Compound & Symmetry & System & Theory & Remark & Ballistic conductance (Fermi level shifted by -0.2 eV) [G₀] & Ballistic conductance (Fermi level shifted by -0.1 eV) [G₀] & Ballistic conductance (Fermi level shifted by +0.1 eV) [G₀] & Ballistic conductance (Fermi level shifted by +0.2 eV) [G₀] \\
\hline
palladium monosilicide & Pnma & isolated [100] wire in vacuum, 0.97 nm in diameter,, 28 atoms per unit cell, composition Pd$_{14}$Si$_{14}$, T = 300 K, transport along the wire axis & RPBE on rescaled r2SCAN geometries & not checked against measurements; partly reconstructed from the ideal cut & 2.34 & 3.53 & 3.02 & 3.66 \\